| Formula | Space group | Theory | net magnetization [Bohr magnetons per atom] |
|---|---|---|---|
| Sr2Ta2O7 | Cmc21 | r²SCAN | 0.0 |
| Ca2Ge | Fm-3m | r²SCAN | 0.0 |
| OsP4 | C2/m | r²SCAN | 0.0 |
| SrNiPbSn | Cmcm | r²SCAN | 0.0 |